crystal & case & method & result \\
\hline
first intermediate in the aqueous cleavage of the Si-N bond of Si(NHSiH3)2(NH2)-NHSiH3 (a cluster model of silicon nitride) by OH⁻ with N(CH3)4⁺ & 3 further explicit waters, etchant at 1 mol/L, its parts already together, associative path; at this point: adduct & ωB97M-V/SMD//B3LYP-D4 & Wiberg bond index (WBI) for the Si-N bond to the departing group 0.72; IAO atomic charge at the Si centre 1.68 e; IAO atomic charge on the departing N atom -1.16 e; Wiberg bond order of the new Si–O bond 0.47 \\
INT2 on the aqueous-phase pathway for Si–N bond breaking by H3PO4 in the SiF3-N(SiH3)2 cluster model of silicon nitride & 4 further explicit waters, etchant at 1 mol/L, associative path; at this point: adduct & ωB97M-V/SMD//B3LYP-D4 & Wiberg bond index (WBI) for the Si-N bond to the departing group 0.46; IAO atomic charge at the Si centre 2.00 e; IAO atomic charge on the departing N atom -1.11 e; Wiberg bond order of the new Si–O bond 0.66 \\
the first transition state in the aqueous cleavage of the Si-N bond of Si(OSiH3)2(NH2)-NHSiH3 (a cluster model of silicon oxynitride) by HF with H3PO4 & 3 further explicit waters, etchant at 1 mol/L, its parts already together, associative path; at this point: Si-O forms & ωB97M-V/SMD//B3LYP-D4 & Wiberg bond index (WBI) for the Si-N bond to the departing group 0.83; IAO atomic charge at the Si centre 1.86 e; IAO atomic charge on the departing N atom -1.18 e; bond order (Wiberg) of the nascent Si–O bond 0.13 \\
the sixth transition state in the aqueous cleavage of the Si-N bond of Si(NH2)2(OH)-NHSiH3 (a cluster model of silicon nitride) by H3PO4 & 4 further explicit waters, etchant at 1 mol/L, associative path; at this point: Si-N breaks & ωB97M-V/SMD//B3LYP-D4 & Wiberg bond index (WBI) for the Si-N bond to the departing group 0.10; IAO atomic charge at the Si centre 1.83 e; IAO atomic charge on the departing N atom -1.00 e \\
first activated complex in the rupture of the Si–N bond of Si(NHSiH3)(NH2)2–NHSiH3 (a cluster mimicking silicon nitride) by H2PO4⁻ in aqueous medium & 3 further explicit waters, etchant at 1 mol/L, associative path; at this point: Si-O forms & ωB97M-V/SMD//B3LYP-D4 & Wiberg bond index (WBI) for the Si-N bond to the departing group 0.75; IAO atomic charge at the Si centre 1.73 e; IAO atomic charge on the departing N atom -1.19 e; bond order (Wiberg) of the nascent Si–O bond 0.17 \\
the first transition state in the aqueous cleavage of the Si-N bond of SiF3-NHSiF3 (a cluster model of silicon nitride) by HF2⁻ & 3 further explicit waters, etchant at 1 mol/L, associative path; at this point: Si-O forms & ωB97M-V/SMD//B3LYP-D4 & Wiberg bond index (WBI) for the Si-N bond to the departing group 0.81; IAO atomic charge at the Si centre 2.09 e; IAO atomic charge on the departing N atom -1.26 e; bond order (Wiberg) of the nascent Si–O bond 0.04 \\
the first transition state in the aqueous cleavage of the Si-N bond of SiF3-N(CH3)SiH3 (a cluster model of SiCN) by HF with H3O⁺ & 3 further explicit waters, etchant at 1 mol/L, its parts already together, associative path; at this point: Si-F forms and H transfer & ωB97M-V/SMD//B3LYP-D4 & Wiberg bond index (WBI) for the Si-N bond to the departing group 0.82; IAO atomic charge at the Si centre 2.02 e; IAO atomic charge on the departing N atom -1.04 e; bond order (Wiberg) of the nascent Si–F bond 0.16 \\
the second transition state in the aqueous cleavage of the Si-N bond of Si(CH3)(NH2)2-NHSiH3 (a cluster model of SiCN) by H2PO4⁻ & 3 further explicit waters, etchant at 1 mol/L, associative path; at this point: H transfer & ωB97M-V/SMD//B3LYP-D4 & Wiberg bond index (WBI) for the Si-N bond to the departing group 0.54; IAO atomic charge at the Si centre 1.66 e; IAO atomic charge on the departing N atom -1.09 e \\
second transition state in the aqueous cleavage of the Si-N bond of Si(NH2)2-NH in the ring Si(NH2)2NH(SiH2NH) (a cluster model of silicon nitride) by water (helped by H3PO4) & 3 further explicit waters, etchant at 1 mol/L, associative path; at this point: H transfer & ωB97M-V/SMD//B3LYP-D4 & Wiberg bond index (WBI) for the Si-N bond to the departing group 0.60; IAO atomic charge at the Si centre 1.71 e; IAO atomic charge on the departing N atom -1.18 e \\
intermediate 1 for NH3-assisted Si-N hydrolysis of Si(NHSiH3)(OH)2-NHSiH3 (Si3N4 cluster model) in water & 3 further explicit waters, etchant at 1 mol/L, associative path; at this point: adduct & ωB97M-V/SMD//B3LYP-D4 & Wiberg bond index (WBI) for the Si-N bond to the departing group 0.68; IAO atomic charge at the Si centre 1.77 e; IAO atomic charge on the departing N atom -1.17 e \\
earliest transition state on the aqueous acid-hydrolysis path with H3O⁺ for the Si-N bond of the silicon nitride cluster SiF3-NHSiH3 & 2 further explicit waters, etchant at 1 mol/L, associative path; at this point: Si-O forms & ωB97M-V/SMD//B3LYP-D4 & Wiberg bond index (WBI) for the Si-N bond to the departing group 0.80; IAO atomic charge at the Si centre 2.08 e; IAO atomic charge on the departing N atom -1.20 e; bond order (Wiberg) of the nascent Si–O bond 0.05 \\
second TS of Si-N bond breaking in the Si₃N₄ model cluster Si(OH)F2-NHSiH3 by HF2⁻ together with NH4⁺ in aqueous solution & 3 further explicit waters, etchant at 1 mol/L, its parts already together, associative path; at this point: 2 H transfers & ωB97M-V/SMD//B3LYP-D4 & Wiberg bond index (WBI) for the Si-N bond to the departing group 0.61; IAO atomic charge at the Si centre 1.97 e; IAO atomic charge on the departing N atom -1.09 e \\
first transition state in the aqueous cleavage of the Si-N bond of Si(OSiH3)3-NHSiH3 (a cluster model of silicon oxynitride) by HF with HCl & 3 further explicit waters, etchant at 1 mol/L, its parts already together, associative path; at this point: Si-F forms and 2 H transfers & ωB97M-V/SMD//B3LYP-D4 & Wiberg bond index (WBI) for the Si-N bond to the departing group 0.53; IAO atomic charge at the Si centre 1.89 e; IAO atomic charge on the departing N atom -0.95 e; bond order (Wiberg) of the nascent Si–F bond 0.16 \\